{"formula": "type-I clathrate silicon", "sg": "#223", "xc": "r²SCAN", "elastic stiffness C11 [GPa]": 145, "elastic stiffness C12 [GPa]": 51.1, "elastic stiffness C44 [GPa]": 52.2}